vdW-DF-cx predicts that Mg4CoRh3Si2 (Amm2) (remark: doubtful: it includes the strain energy of another functional's geometry) has an energy relative to the composition-weighted average of Mg2Co2Si and Mg2Rh2Si in their P4/mbm forms of 7.216 meV atom⁻¹.